Calculated properties

theta-Al₂O₃, element: Al; r2SCAN-L; average ²⁷Al isotropic chemical shielding σ_iso: 554 ppm; site-to-site spread in ²⁷Al shielding: 71 ppm